First-principles data

1. GaSb(110) with a HfB2 overlayer: r²SCAN with HSE06 band edges (remark: this method failed a lab check: a barrier's change between two contacts on one III–V crystal; this method failed a lab check: a barrier's change between two nitrides or other such compounds on Si or Ge) electron barrier 0.385 eV, hole barrier 0.153 eV
2. Pbcn W2C(010) on I4/mcm Mo5Ge3(100): r²SCAN+rVV10 work of separation 4.27 J/m², shortest distance across 2.12 Å, contact potential 0.560 eV
3. Ba on InP(110): DFT-r2SCAN interface energy -2.27 J/m²
4. β-Ga2O3/β-Al0.25In0.25Ga1.5O3 heterostructure, strained to β-Al0.5Ga1.5O3 (−201): a dielectric-dependent hybrid + SOC (remark: this method failed a lab check: barrier for holes) hole barrier from the first layer into the second -0.118 eV
5. CsCl-type ThTe(110)/cubic Mg2Ge(111): r²SCAN+rVV10 with HSE06 band edges (remark: this method failed a lab check: a barrier's change between two metals on one substrate) electron barrier 0.0541 eV, hole barrier 0.367 eV
6. P63/mmc Mo2GaC(0001) on P-3m1 SrMg2Sb2(0001): r²SCAN+rVV10 shortest distance across 2.67 Å, interface dipole 1.88 eV
7. Mo(110) coating on SrO-ended SrTiO3(001) (cubic perovskite type): r²SCAN+rVV10 with HSE06 band edges electron barrier 0.129 eV
8. film of body-centered tetragonal In(101) on MAX-phase Zr2InN(0001): r²SCAN+rVV10 work of separation 3.34 J/m², shortest distance across 3.10 Å, contact potential -0.549 eV
9. 6R-calcium disilicide (R-3m): DFT-r2SCAN energy given off on taking up solid Al 0.24 eV per Al atom, mass that the first step takes up as Al 56.1 %
10. film of tetragonal MgF2(110) on zinc-blende ZnTe(110): r²SCAN+rVV10 work of separation 0.213 J/m², shortest distance across 2.28 Å, interface dipole -0.243 eV
11. film of hexagonal CdSe(11-20) on orthorhombic FeSe2(010): r²SCAN+rVV10 work of separation 0.349 J/m², shortest distance across 2.64 Å, interface dipole -0.149 eV
12. Fddd Sc2S3(001) on P-3m1 SrMg2As2(0001): r²SCAN+rVV10 with HSE06 band edges valence offset (film less substrate) -1.38 eV, conduction offset (film less substrate) -1.31 eV